DFT results

AB-type thermal ALD of IrSi (A = Ir(CH2CHCH2)(CO)3, B = SiH3CH3) on Si-terminated IrSi(011) (cell axes b < a < c) (doses: 10 Pa for 2 s then 100 Pa for 10 s, with 5 s purges) was studied in a mean-field microkinetic model on optB88-vdW//rev-vdW-DF2 (worse than guessing on published processes) (remark: this model missed its lab check; growth from the precursor alone may be false; the model has no sink for the precursor's carbon, so any that stays limits growth; no growth of IrSi, with solid C favoured; that may be false, as this functional puts deposition too far uphill; not yet steady), where its net Ir GPC at 100 °C equals 0.00 atoms/nm² and its net Si GPC at 100 °C equals 0.00 atoms/nm².

Within a mean-field microkinetic model on optB88-vdW//rev-vdW-DF2 (worse than guessing on published processes), thermal atomic layer deposition of Ir on Ir(111) from Ir(acac)(CO)2 and N2H4, with the metal precursor dosed first (doses: 10 Pa for 2 s then 100 Pa for 10 s, with 5 s purges, acac: acetylacetonate) (remark: this model missed its lab check; the model has no sink for the precursor's carbon, so any that stays limits growth; unlimited, CVD-like growth from an endless supply of gas, with solid C favoured) is found to have a net Ir GPC at 400 °C of 9.6 atoms/nm².